Simulation summary

r2SCAN+U gives AgNiFeF6 (P-31c) an electrons per atom (filled shells, Ag 4d) of 9.9, a band centre from the valence band top (filled shells, Ag 4d) of -0.61 eV, an electrons per atom (filled shells, Ni 3d) of 8.1, a band centre from the valence band top (filled shells, Ni 3d) of -3.03 eV, an electrons per atom (filled shells, Fe 3d) of 5.5 and a band centre from the valence band top (filled shells, Fe 3d) of -7.01 eV.
r2SCAN+U gives CuZnP₂O₇ (P-1) an electrons per atom (filled shells, O 2p) of 5.1 and a band centre from the valence band top (filled shells, O 2p) of -3.20 eV.